Calculated properties

Crystal, Symmetry, Case, Functional, Remark, Result
Al31SbN32, P-43m, -, HSE06, -, theoretical band gap with spin-orbit coupling 0.78 eV
(10-10) WC-type HfS surface, -, -, RPBE, -, adsorption energy of C by RPBE 1.15 eV
(100) orthorhombic LaYO3 surface, -, -, "DD-RSH-CAM, as a correction to r2SCAN+rVV10", about 0.3 eV more on a face of like energy, ionisation energy by DD-RSH-CAM 7.14 eV; electron affinity by DD-RSH-CAM -0.52 eV
Hf2Ta2Rh, I4/mmm, (110) surface, r2SCAN, -, work function 4.4 eV
(001) Ag2SnTe3 surface, Cc, -, r2SCAN+rVV10, -, surface energy 0.4 J/m²
LiSb2Te4, R-3m, -, r2SCAN+rVV10, -, volume 30 Å³ per atom
BeCdGe2As4, I-4, Zn interstitial, "the study of a defect (r2SCAN, against HSE06's band edges)", -, "defect's formation energy in mid-gap, under the growth that favours it 2.42 eV; interstitial's formation energy in mid-gap, from its element 1.96 eV"
Nd4ZnTe3, Pm-3m, -, r2SCAN+rVV10, -, density 6.89 g/cm³; states at Fermi level 0.50 per eV per atom